When trigonal KYPdCl6 in P312, trigonal is calculated with r2SCAN+rVV10, the net magnetization is 0.0 μB/atom.
We ran r²SCAN on triclinic Rb4PtSi2O7 in P-1, triclinic and found that its conduction-band effective mass is 2.90 m_0.